DFT results

monoclinic La<sub>8</sub>Al<sub>2</sub>Sb<sub>2</sub>SeS<sub>3</sub> in C2/m, No. 12 by vdW-DF2 (remark: doubtful: it includes the strain energy of another functional's geometry) → enthalpy of formation -1.45 eV/atom
rhombohedral Pt<sub>2</sub>PdIn<sub>4</sub> in R-3m, No. 166 by r2SCAN meta-GGA → enthalpy of formation -0.53 eV/atom
Sb4S3Te3 in P2/m, sheet, 1 layer by MACE-MPA-0+D3(BJ) (machine-learned potential) → enthalpy of formation -0.14 eV/atom
tetragonal Pb<sub>10</sub>Mg<sub>2</sub>Te<sub>5</sub>Se<sub>6</sub>S in I4mm, No. 107 by DFT (PBEsol) → enthalpy of formation -0.51 eV/atom
tetragonal Fr<sub>2</sub>SnI<sub>4</sub> in I4/mmm, No. 139 by r2SCAN+rVV10 (remark: doubtful: it includes the strain energy of another functional's geometry) → enthalpy of formation -1.43 eV/atom
PdAuSnBi in P3m1 by r2SCAN meta-GGA → enthalpy of formation -0.23 eV/atom
cubic V<sub>12</sub>AlSn<sub>3</sub> in Fm-3, No. 202 by SevenNet-l3i5 (machine-learned potential) → enthalpy of formation -0.09 eV/atom
Cr3Si-type Ti<sub>3</sub>Pt by rev-vdW-DF2 → enthalpy of formation -0.67 eV/atom
triclinic Ta<sub>2</sub>AgF<sub>12</sub> in P-1, No. 2, sheet, 1-layer by DFT-LDA → enthalpy of formation -3.06 eV/atom
Ba2ScO4 in I4/mmm by HSE06 hybrid DFT (remark: doubtful: it includes the strain energy of another functional's geometry) → enthalpy of formation -2.72 eV/atom
triclinic MgHgZn<sub>2</sub>Te<sub>3</sub>Se in P1, No. 1 by r2SCAN meta-GGA → enthalpy of formation -0.64 eV/atom
Ag2CrBr6 in R-3 by rev-vdW-DF2 → enthalpy of formation -0.70 eV/atom
tetragonal Ag<sub>12</sub>SnGeS<sub>2</sub>O<sub>16</sub> in I-4m2, No. 119 by PBEsol+D3(BJ) (remark: doubtful: it includes the strain energy of another functional's geometry) → enthalpy of formation -0.68 eV/atom
rhombohedral In<sub>3</sub>Se<sub>2</sub> in R-3m, No. 166 by DFT (PBEsol) → enthalpy of formation -0.37 eV/atom
orthorhombic Cd<sub>3</sub>Se<sub>2</sub>Te in Fdd2, No. 43 by r2SCAN+D3(BJ)-ATM+SOC (remark: doubtful: it includes the strain energy of another functional's geometry) → enthalpy of formation -0.66 eV/atom
orthorhombic Ti<sub>3</sub>AlN in Cmcm, No. 63 by r2SCAN+D3(BJ) → enthalpy of formation -1.13 eV/atom